First-principles data

When a neutral Pd vacancy in Pd2Au2AgCu2 [C2/m] (28-atom cell) is calculated with r2SCAN, the mean outward relaxation of the nearest neighbours around the defect is -0.030 Å and the greatest distance moved by any host atom is 0.090 Å. When the (001) surface of pyrite PdN2 [Pa-3] (4.8 Å film) is calculated with mBEEF, the valence band maximum below the vacuum level is 4.22 eV. We ran SOGGA on As1 Ti1 V1 [P4/nmm] (remark: doubtful: it includes the strain energy of another functional's geometry) and found that its E_f is -0.84 eV/atom. When S(Se)^× (site 2 of 5) in a sheet of Mo2 Nb1 S1 Se5 (27-atom cell) is calculated with HSE06, the electronic density of states near the Fermi level (within about 0.4 eV) is 0.233 states/eV per atom.